- Sc2Al2GaN5 (R-3m): r²SCAN electron effective mass 0.50 electron masses